{"formula": "hydroxylated α-cristobalite SiO₂(101) (single silanols, 4.9 OH/nm²)", "case": "C atom (in C3H9OSi; bonded to 3 H and Si; one of 2 alike) of the adsorbed product of the step O-SiMe3* + H2O2 → O-SiMe2(OMe)* + H2O (earlier: SiMe3(NMe2) binds at O-H and loses NMe2 as HNMe2), areal coverage of 0.61 per square nanometer", "xc": "r2SCAN on r2SCAN+rVV10 geometries", "remark": "the product may have lower forms", "initial-state Bader charge of C (no core hole) [e]": -0.78, "Bader atomic charge q(C) in the core-hole final state, hole charge counted [e]": -1.43, "increase in the adsorbate's Bader electron population with the core hole (an overestimate of the charge transfer)": 0.07, "spread of the C 1s initial-state shifts across like atoms (highest minus lowest) [eV]": 0.13}
{"formula": "Ru(0001) with 1 ML of H in fcc sites", "case": "C atom (bonded to 2 H, N and C) of intact adsorbed BuNH2, areal coverage of 0.99 per square nanometer", "xc": "r2SCAN on r2SCAN+rVV10 geometries", "initial-state Bader charge of C (no core hole) [e]": 0.35}
{"formula": "half-monolayer (2×1) phase of O in triply coordinated sites on Mo(110)", "case": "C atom (bonded to 3 H and C) of intact adsorbed BuNH2, areal coverage of 0.89 per square nanometer", "xc": "r2SCAN on r2SCAN+rVV10 geometries", "remark": "the hole is probably overscreened in this small cell", "Bader atomic charge q(C) in the core-hole final state, hole charge counted [e]": -1.12, "increase in the adsorbate's Bader electron population with the core hole (an overestimate of the charge transfer)": 0.24}
{"formula": "hydroxylated (1̄11) face of monoclinic-phase HfO₂ bearing 2.3 terminal and 2.3 bridging OH groups per square nanometer", "case": "C atom (bonded to 2 C and Si) of intact adsorbed SiPh(OMe)3, areal coverage of 0.76 per square nanometer", "xc": "r2SCAN on r2SCAN+rVV10 geometries", "initial-state Bader charge of C (no core hole) [e]": -0.68, "Bader atomic charge q(C) in the core-hole final state, hole charge counted [e]": -1.47, "increase in the adsorbate's Bader electron population with the core hole (an overestimate of the charge transfer)": 0.12}
{"formula": "hydroxyl-covered monoclinic ZrO₂(1̄11) with a bridging OH density of 4.5 × 10¹⁴ cm⁻²", "case": "C atom (in C2H3O2; bonded to 3 H and C) of reacted acetic acid (split into C2H3O2 (on Zr) and H (on O)), areal coverage of 0.75 per square nanometer", "xc": "r2SCAN on r2SCAN+rVV10 geometries", "remark": "other products may be lower", "initial-state Bader charge of C (no core hole) [e]": -0.10, "Bader atomic charge q(C) in the core-hole final state, hole charge counted [e]": -1.15, "increase in the adsorbate's Bader electron population with the core hole (an overestimate of the charge transfer)": 0.15}